First-principles data

Crystal	Space group	Functional	Average of the 4 shortest interatomic distances from the Si site [Å]
monoclinic Y2HfSiO7	Cm	DFT-PBEsol	1.666
monoclinic ordered Si1.5Ge1.5N4	C2	DFT-r2SCAN	1.746
monoclinic AuSi2Sb2	C2/c	DFT-PBEsol	2.556